DFT results

compound & symmetry & method & ΔE$_{mix}$ vs. Amm2 In$_{3}$AlP$_{3}$Sb and Amm2 In$_{3}$AlAs$_{3}$Sb [meV/atom] \\
\hline
orthorhombic In$_{3}$AlAs$_{2}$PSb & Amm2 & PET-MAD-S 1.6 (machine-learned potential) & 0.830 \\